First-principles data

When a Fe-for-Hf substitution (FeHf) in monoclinic HfO2 (in its lowest form at each charge) is calculated with hybrid DFT (HSE06) (remark: the supercell may bias an open shell's anisotropy; not checked against measurements), the transition level above the valence band top at a hydrostatic volume change of -1.5% (-1/-2) is 3.637 eV, the transition level above the valence band top at a hydrostatic volume change of +1.5% (-1/-2) is 3.447 eV, the transition level above the valence band top at -2% biaxial strain in the (001) plane (-1/-2) is 3.818 eV, the transition level above the valence band top at +2% biaxial strain in the (001) plane (-1/-2) is 3.303 eV, the transition level above the valence band top at -1% strain under uniaxial stress along [100] (-1/-2) is 3.605 eV and the transition level above the valence band top at +1% strain under uniaxial stress along [100] (-1/-2) is 3.464 eV. We ran hybrid DFT (HSE06) on N on O's site next to Sn on In's site in InGaZnO4 [P2/m] (with its cations ordered, in its lowest form at each charge) (remark: the pair may not be bound; the supercell may bias an open shell's anisotropy; not checked against measurements) and found that its transition level above the valence band top at a hydrostatic volume change of -1.5% (+1/0) is 0.921 eV, its transition level above the valence band top at a hydrostatic volume change of +1.5% (+1/0) is 1.026 eV, its transition level above the valence band top at -2% biaxial strain in the (001) plane (+1/0) is 1.060 eV, its transition level above the valence band top at +2% biaxial strain in the (001) plane (+1/0) is 0.862 eV, its transition level above the valence band top at -1% strain under uniaxial stress along [100] (+1/0) is 0.975 eV and its transition level above the valence band top at +1% strain under uniaxial stress along [100] (+1/0) is 0.974 eV.